DFT results

Bi1 O11 Sr2 V3 (space group P-1) / r²SCAN / formation energy from the elements: -2.71 eV/atom
(001)-oriented Ca1 La1 Mg1 Zn1 surface (space group P4mm), Mg termination above La / r²SCAN / vacuum work function: 3.24 eV
ordered PbZr0.5Ti0.5O3 (space group P4mm), F incorporated on the O sublattice (F_O), Wyckoff site 1b, x = 0.5, y = 0.5, z = 0.85 / r2SCAN with HSE06 band edges (remark: further charges may be stable) / E_ZPL (hole capture, initial charge 0): 2.78 eV / lattice relaxation energy for hole capture by the 0 charge state: 0.80 eV / mean phonon energy Eph for capture of a hole by the 0 charge state: 81 meV / lower-bound Huang-Rhys factor for capture of a hole by the defect with charge 0: 9.9 / classical hole capture barrier from the configuration coordinate diagram (initial charge 0): 1.22 eV / vertical emission energy for radiative hole capture by the 0 state: 1.98 eV
Ac1 O6 Tm1 W1 (space group P312), Mg incorporated on the Tm sublattice (Mg_Tm) / r2SCAN with HSE06 band edges / full width at half maximum of the emission band at 300 K for electron capture at charge 0: 0.75 eV